Simulation summary

Q: What does PBE+D3 give for orthorhombic Ga2In2SbP3 [Cmm2]?
A: The average volume per atom is 25.3 A^3/atom.